Calculated properties

PBEsol ΔSCF on r2SCAN+rVV10 geometries gives a surface Al atom (bonded to 4 O, and to F of the adsorbate; 1.5 Å below the adsorbate-free surface's top heavy atom) beside reacted SF4 (split into F2OS (with O from the slab, with no bond to the surface), HF (with H from the slab, with no bond to the surface) and F (on Al)) on amorphous Al2O3 with 7.2 OH per nm² (coverage 0.90 per nm²) (remark: its lab check passed, but had no case like this; one small patch, and a learned potential made the glass; the surface is metastable, as it has a lower form; its calibration, in a metal, may not carry over; other products may be lower) an Al 2p3/2 BE (vs. E_vac of the adsorbate-free surface, one-point calibration to experiment) of 79.55 eV.
detailed balance with unit sticking on r2SCAN+rVV10//rev-vdW-DF2 gives CO/γ-TiAl(110) (Al-terminated) (remark: the same calculation in rev-vdW-DF2 missed its lab check on binding energies; the slab's lower magnetic state isn't used) a log₁₀ of the desorption rate coefficient in s⁻¹ at 200 °C of -1.1, a log₁₀ of the desorption rate coefficient in s⁻¹ at 300 °C of 2.0 and a log₁₀ of the desorption rate coefficient in s⁻¹ at 400 °C of 4.1.
HSE06 gives O_i in a-In-Ga-O (In:Ga = 1:1) (at a site where it rests at charge 0 as a peroxide ion, with O bonded to Ga at 1.92 Å, Ga at 2.08 Å, In at 2.56 Å, and O bonded to Ga at 2.07 Å, In at 2.12 Å, Fermi level at the conduction band minimum, against ½O2) (remark: a learned potential made the glass; not checked against measurements, and a related check on crystals missed; a single hole may be bound too weakly; one site in one model) a formation energy of the defect in the -1 charge state of 0.65 eV.
PBEsol ΔSCF on r2SCAN geometries gives Sb on the Ga site in InGaZnO4 [P2/m] (Ga and Zn ordered in rows, charge +2, atom: Ga with 4 O at 1.86 to 1.95 Å, 3.2 Å from the defect) (remark: such values missed their lab check, which had only other elements) a Ga 2p core-level shift (CLS) referenced to the ideal bulk crystal of 0.99 eV.
r2SCAN + SOC predicts that L21 Pd2ScAl (remark: not checked against measurements; the lattice has imaginary phonons at 295 K in one or more functionals) has a ballistic-limit conductance per cross-sectional area, current crossing the (001) plane of 0.669 ×10¹⁵ S/m², a ballistic-limit conductance per cross-sectional area, current crossing the (110) plane of 0.771 ×10¹⁵ S/m², a ballistic-limit conductance per cross-sectional area, current crossing the (111) plane of 0.838 ×10¹⁵ S/m² and a ⟨G/A⟩ in the ballistic limit, averaged over all plane normals of 0.767 ×10¹⁵ S/m².
r2SCAN on r2SCAN+rVV10 geometries gives N in place of O at the 180° domain wall on (11-20) in R3c LiNbO3 (the Y wall, charge -1, defect at (0.875, 0.25, 0.625) of the non-polar parent's rhombohedral cell, one defect per 82 Å² of wall) (remark: not checked against measurements; uncorrected for its images' field, which can attract the wall) a trapping energy of the defect at the domain wall, positive if attractive of 0.083 eV and an abs(ΔE) between the two domains of 0.000 eV.
RPBE on r2SCAN geometries gives vacancy-assisted Au migration in TiN [Fm-3m] (on N's site, paired with a vacancy of N) (remark: not checked against measurements) a solute–vacancy binding enthalpy at 0 K (positive when the pair is bound) of 0.04 eV.
r2SCAN + Kubo-Greenwood on PBEsol geometries predicts that antisite disorder in Ti3Al [P63/mmc] (long-range order parameter 0.00, where 1 is ordered and 0 random, atoms at rest, averaged over directions) (remark: not checked against measurements) has a residual resistivity ρ0 of 194 micro-ohm cm.
HSE06-D3(BJ)//r2SCAN+rVV10 predicts that the reaction SiH3* → SiH2* + H* (decomposition of an adsorbed fragment; the group's H moves to a surface Si atom that is three or more bonds from its site, and its Si atom bonds to a surface Ge atom that is two bonds from its site) at the two atoms of one dimer (Si-SiH3 and Si-H) on otherwise clean Si(001)-2×1, with one Ge atom in the nearest like top site that isn't bonded to the site (2.36 nm² cell) (remark: not checked against measurements) has a ΔrE of -0.31 eV and a reaction energy for forming the product at the most favorable site found of -0.84 eV.
HISS gives one Ga atom replacing In in the vicinity of the bixbyite-type In2O3(001)/amorphous Al2O3 interface (3.7 Å into the bixbyite In2O3 from interface 1) (remark: one site in one model; shallow levels aren't counted) a stable defect charge q over the entire band gap of bixbyite-type In2O3 of 0.00 e.
r2SCAN+rVV10 predicts that HfCl4 adsorbed on a full inhibitor layer of benzenethiol (bound by PhSH → C6H5* + S* + ½ H2; 2.0 per nm²) on clean tungsten (110) surface (1.48 nm² cell) has a d_min(Hf_molecule–S_inhibitor) of 2.76 angstrom, a nearest-neighbour distance from the molecule's Cl to surface W of 2.57 angstrom, a d_min(Hf_molecule–C_inhibitor) of 2.42 angstrom, a precursor Hf height above the top non-hydrogen atom of the undisturbed layer of 1.2 angstrom and a Bader net charge of the adsorbate of -0.14 e.
optB88-vdW//r2SCAN+rVV10 predicts that pentakis(dimethylamido)tantalum adsorbed on bare Ru(0001) (1.01 nm² cell) (remark: not checked against measurements) has a molecular ΔE_ads (negative for binding) of -1.60 eV.